Simulation summary

With r²SCAN+rVV10 shifted to the HSE06 gap, we obtain for BiO2Tl (C2/c, no. 15) a refractive index n along [010] at λ = 589 nm of 2.43, a 589 nm refractive index along an indicatrix axis inclined at 14° to a of 2.59 and a n (λ = 589 nm, E at 26° to c) of 2.65. With r²SCAN, we obtain for ordered LaPd2Sb0.5P1.5 (P-4m2, no. 115) a ρ of 7.92 g/cc. With r²SCAN+rVV10, we obtain for CaCl6K4 (R-3c, no. 167) a calculated bandgap of 5.8 eV. Calculations on C12H32S2Si4 (P-1, no. 2) with r²SCAN+rVV10 yield a d_NN(C–H) of 1.09 Å, a d_NN(C–S) of 1.81 Å and a d_NN(Si–C) of 1.88 Å. Calculations on Ga2Pd9Sb (P4/mmm, no. 123) with r²SCAN yield a CIE 1976 lightness of 84, a CIELAB a* (+ red, − green) of -1, a CIELAB b* of 1 and a chroma in the CIE L*a*b* colour space of 2. With r²SCAN, we obtain for Na3O4Pa (Fmmm, no. 69) a linear pressure coefficient of E_g of -0.2 meV/GPa, a calculated band gap volume deformation potential of 0.01 eV, a calculated rate of change of the minimum vertical gap with the natural logarithm of volume of 0.28 eV and a bulk modulus under hydrostatic loading of 66.7 GPa. With r²SCAN + SOC, we obtain for HgS (Fddd, no. 70) a hole-band spin splitting of 0.00 meV, a VB spin-splitting coefficient α of 0.00 eV Å, an energy separation of the spin-split conduction bands of 0.00 meV and a spin-splitting parameter α of the conduction band of 0.00 eV Å. Calculations on La3AlTiSe7 (P63) with r²SCAN+rVV10 yield a DOS effective mass m_d* of the conduction band of 4.0 mₑ, an effective density of states at the conduction band edge at room temperature of 2e+20 per cm³, an energy separation to the next conduction band of the same spin of 0.46 eV, an energy of the opposite-spin conduction band minimum above the CBM of 0.36 eV, a hole mass of 1.9 mₑ and a valence band DOS mass of 4.1 mₑ. Calculations on Ba2NpSe4 (Pbam) with r²SCAN+rVV10 yield a DOS effective mass m_d* of the conduction band of 4.1 mₑ, an effective density of states at the conduction band edge at room temperature of 2.1e+20 per cm³, an energy separation to the next conduction band of the same spin of 0.00 eV, an energy of the opposite-spin conduction band minimum above the CBM of 0.91 eV, a hole mass of 2.0 mₑ and a valence band DOS mass of 2.3 mₑ. With r²SCAN, we obtain for N3PTi4 (P6_3/mmc, no. 194) an elastic constant C11 of 437 GPa, an elastic constant C12 of 136 GPa, an elastic constant C13 of 154 GPa, an elastic constant C33 of 470 GPa and an elastic constant C44 of 202 GPa. With HSE06, we obtain for F8Mn3Zn (C222, no. 21) a calculated bandgap of 4.6 eV. Calculations on Fe7Rh (Im-3m, no. 229) with r²SCAN yield an enthalpy of formation of -0.1 eV per atom. Calculations on Pd5Te (Cmmm, no. 65) with r²SCAN yield an average Bader volume of Pd of 15.5 Å3 and an average Bader volume of Te of 18.3 Å3. Calculations on AgCa2Si3 (Fmmm, no. 69) with r²SCAN yield a plasma frequency ω_p of 1.92 eV, an rms electron group velocity at E_F of 4.91 ×10⁵ m/s, a ρ_0λ product of 67.0 ×10⁻¹⁶ Ω m², a minimum plasma energy ħω_p of 1.59 eV, a maximum plasma frequency of 2.36 eV and a ρλ product along the best axis of 46.6 ×10⁻¹⁶ Ω m². Calculations on C12H7Cl3 (P-1) with r²SCAN+rVV10 shifted to the HSE06 gap yield a 589 nm refractive index along an indicatrix axis inclined at 12° to a of 1.64, a refractive index n for 589 nm light polarised almost normal to the a–b plane of 1.98 and a refractive index n at 21° from [010] (λ = 589 nm) of 2.16. Calculations on Ba2SrCaTe4 (P2/m) with r²SCAN+rVV10 yield an average electron effective mass of 0.40 mₑ.